Simulation summary

Formula & Symmetry & Case & Method & Result \\
\hline
orthorhombic FeIrNi$_2$ & Pmm2, orthorhombic & uniaxial [010] strain of +1.5% & DFT-PBE & lattice parameter a 3.599 Å; lattice constant b 3.735 Å; unit cell dimension c 7.249 Å; D$_{calc}$ 12.46 g cm⁻³; average nearest-neighbor distance 2.518 Å; shortest Ir–X distance (X in the first shell) 2.552 Å \\
orthorhombic Pb$_4$SSe$_2$Te & Pmm2, orthorhombic & biaxially strained by -1.5% in the (001) plane & rev-vdW-DF2 & lattice parameter a 4.330 Å; lattice constant b 12.48 Å; unit cell dimension c 4.360 Å; D$_{calc}$ 8.078 g cm⁻³; average nearest-neighbor distance 2.988 Å; shortest Pb–X distance (X in the first shell) 2.893 Å \\